DFT results

gaseous TiH2F2 (name: difluorodihydridotitanium) was studied in ωB97X-D3(BJ), where its zero-point energy equals 0.462 eV, its lowest harmonic wavenumber equals 187 cm-1 and its highest harmonic wavenumber equals 1869 cm-1. Within hybrid DFT (HSE06), interstitial Sb in hexagonal La2O3 [P-3m1] (in the lowest form on its migration path) (remark: not checked against measurements) is found to have a relaxation volume (charge -1, Fermi level at the valence band top) of 45.6 Å³ and a relaxation volume (charge -1, Fermi level at the conduction band bottom) of 44.8 Å³. rutile TiO2 with 1 Ge for Ti in 8 formula units ((110) film clamped to the lattice of SnO2, space group P1, the ideal rutile cell's axes a ≤ b, single domain at 0 K and fixed strain) was studied in DFT (PBEsol) (remark: the same calculation in r2SCAN+rVV10 missed its lab check; for one orientation of the dopants; the cell is polar, so this may be a frozen ferroelectric's response; undoped rutile TiO2 comes out much too soft), where its lowest principal static permittivity equals 55.0, its middle principal static permittivity equals 68.2 and its highest principal static permittivity equals 149. Within transition-state theory on optB88-vdW//r2SCAN+rVV10, the reaction [C4H9S]* + HfI4 → I* + [C4H9S]HfI3 at a full inhibitor layer of butanethiol (bound by BuSH + OH* → C4H9S* + H2O; 3.3 per nm²), less one molecule per cell, on amorphous HfO2 with 6.7 OH per nm² (1.19 nm² cell, gas at 10 Pa) (remark: not checked against measurements; from a constrained structure, not a true saddle; in the adsorbed product the ligand only bridges to the surface; one patch of a glass that a learned potential made; with estimated vibrations) is found to have a log10 of the net rate per site in s⁻¹, ignoring competing reactions (150 °C) of -1.6, a log10 of the net rate per site in s⁻¹, ignoring competing reactions (250 °C) of 2.0 and a log10 of the net rate per site in s⁻¹, ignoring competing reactions (350 °C) of 3.0. the dissociation of adsorbed CHC(CH)N into adsorbed CHCCH and N on Mo(111) was studied in harmonic transition-state theory on rev-vdW-DF2 (remark: this method missed its lab check on barriers), where its log10 of the forward rate constant in s⁻¹ (200 °C) equals 6.4, its log10 of the forward rate constant in s⁻¹ (300 °C) equals 7.6, its log10 of the forward rate constant in s⁻¹ (400 °C) equals 8.5 and its log10 of the backward rate constant in s⁻¹ (300 °C, per site at unit coverages) equals 1.6. Within DFT (r2SCAN), an O atom (neighbours Ga at 1.86 Å (which has 4 O), Ga at 1.94 Å (5 O), Ga at 2.13 Å (5 O), Zn at 2.17 Å (5 O); 3.79 Å from the defect) at an O vacancy holding one H (charge +1; as H on metal; the missing O was bonded to 1 In, 1 Ga and 2 Zn; nearest metals In at 1.9 Å, Zn at 2.0 Å, Zn at 2.1 Å, Ga at 2.2 Å and Ga at 3.6 Å) in amorphous multicomponent oxide with In, Ga and Zn cations in a mole ratio of 2:1:1 (remark: not checked against measurements; a learned potential made the glass; without the cell's charged background, about 0.2 eV higher per unit of positive charge; with the core hole its sign may differ) is found to have an initial-state O 1s binding-energy shift (relative to its element's mean in the defect-free film) of 0.05 eV and an initial-state O 1s binding-energy shift (relative to the same atom without the defect) of -0.53 eV. Within ωB97M-V//PBE0-D3(BJ), the gas-phase reaction In(OtBu)3 + HF → InF(OtBu)2 + tBuOH (remark: not checked against measurements) is found to have a reaction enthalpy at 298 K of -22.8 kJ/mol, a Gibbs energy of reaction at 298 K and 1 bar of -37 kJ/mol, a Gibbs energy of reaction at 500 K and 1 bar of -49 kJ/mol and a Gibbs energy of reaction at 700 K and 1 bar of -61 kJ/mol. Within rev-vdW-DF2, an ordered monolayer of the carboxylic acid C13H26O2 (R-COOH → RCOO* + ½ H2, R = dodecyl) on (110) face of bare tantalum (Γ = 4.35 molecules nm⁻², 1/cell) (remark: not checked against measurements) is found to have a work function of the uncoated surface of 4.98 eV. An O atom (bonded to 1 Ga and 2 Zn; 3.73 Å from the defect) at an O vacancy holding two H (charge +2; as one H on metal and a hydroxyl; the missing O was bonded to 3 Ga; nearest metals Ga at 1.6 Å, Ga at 2.0 Å, Ga at 2.7 Å, Ga at 3.4 Å and Ga at 3.4 Å) in amorphous GaZnO_x (Ga/Zn = 2/1) was studied in DFT (r2SCAN) (remark: not checked against measurements; a learned potential made the glass; includes a lasting rearrangement of the glass; without the cell's charged background, about 0.2 eV higher per unit of positive charge; with the core hole its sign may differ), where its initial-state O 1s binding-energy shift (relative to its element's mean in the defect-free film) equals 0.03 eV and its initial-state O 1s binding-energy shift (relative to the same atom without the defect) equals 0.22 eV. Within r2SCAN+rVV10, the reaction Si-H* + Si2H6 → Si-SiH3* + SiH4 (ligand exchange on a hydrogen-ended surface) on dimerized silicon (100)-(2×1) with one Si–H bond per dimer atom (lateral cell size 1.18 nm²) (remark: its k-points omit Γ, so the gap may be too wide) is found to have a highest occupied level of the slab (before the step, relative to vacuum) of -5.25 eV, a lowest unoccupied level of the slab (before the step, relative to vacuum) of -3.56 eV and a highest occupied level of the slab (after the step, with any gaseous product gone, relative to vacuum) of -5.27 eV. Within HSE06 (partly with r2SCAN force constants) + T-matrix and Boltzmann transport, a Sn_Ga center in zinc-blende GaAs (q = +1, defect density 1×10²⁰ cm⁻³, without phonon-carrier scattering) (remark: the same calculation in r2SCAN missed its lab check on dopants that give free carriers; the defect's scattering is probably a little low) is found to have a lattice thermal conductivity at 200 K of 55.4 W/(m K), a lattice thermal conductivity at 400 K of 28.0 W/(m K) and a lattice thermal conductivity at 600 K of 18.4 W/(m K). Within r2SCAN-D4/SMD//B3LYP-D4, HF attack on cluster-modeled low-k organosilicate (Si(OH)F2-CH3) in water with Si-C bond rupture (3 additional explicit H₂O, etchant at 1 mol L⁻¹, associative reaction path) (remark: this method missed its lab check) is found to have a Gibbs energy barrier at 25 °C (largest rise from the reactants or any minimum reached first) of 130.4 kJ/mol and a log10 of the Eyring rate per bond in s⁻¹ (25 °C, 1 mol/L of etchant) of -10.1.